Computed values

r2SCAN predicts that Sn2SiGe (P2/c) (2 + 2 superlattice) has an energy of formation of 0.19 eV/atom.
rSCAN predicts that In6P5As (Cm) (remark: doubtful: it includes the strain energy of another functional's geometry) has an energy of formation of -0.38 eV/atom.
LDA gives ZrWSn2S8 (C2/m) an energy of formation of -0.78 eV/atom.
PBE predicts that Cd₃S₂Se₂Te₂Zn₃ (Pc) (2:2 superlattice) has an energy of formation of -0.58 eV/atom.
PBEsol predicts that PRu₂Si (Pmc2₁) has an energy of formation of -0.67 eV/atom.
PBEsol+D3 predicts that cubic CsPbBr3 (Pm-3m) has an energy of formation of -1.76 eV/atom.
PBE predicts that stannite Cu2MnSnSe4 (I-42m) has an energy of formation of -0.33 eV/atom.
PET-OMAD-S (machine-learned potential) gives CNTi₂W₂ (Imm2) an energy of formation of -0.68 eV/atom.
rev-vdW-DF2 predicts that an ultrathin sheet of CdCl₂ has an energy of formation of -1.18 eV/atom.
PBEsol predicts that Ge4S2TeSe (Pm) (3 + 3 superlattice) has an energy of formation of -0.22 eV/atom.
PW91 predicts that MoN₄Nb₂Ti (P-3m1) (1:1 superlattice) has an energy of formation of -1.01 eV/atom.
PBE gives CsRbSe (P4/nmm) (1:1 superlattice) an energy of formation of -1.07 eV/atom.